* monoclinic zirconium(IV) oxide, osmium-for-zirconium substitution (OsZr), charge 0, spin 1, about C1 symmetry, nucleus: Zr with 7 O at 2.04 to 2.31 Å, 3.41 Å from the atom with the most spin: DD-PBE0 on HSE06 geometries (remark: not checked against measurements) e²qQ/h (⁹¹Zr) -26.8 MHz
* ordered Hf₀.₅Zr₀.₅O₂ in Pc, pair made of a lanthanum-for-hafnium substitution and a tantalum-for-hafnium substitution (LaHf–TaHf), polar orthorhombic phase, Hf and Zr in alternate (001) planes, charge +1, spin 1/2, about C1 symmetry, nucleus: Zr with 7 O at 2.01 to 2.33 Å, 2.1 Å from the atom with the most spin: DD-PBE0 on HSE06 geometries (remark: a lower, rearranged state exists) e²qQ/h (⁹¹Zr) -19.4 MHz, Voronoi spin population of the atom -0.012 electrons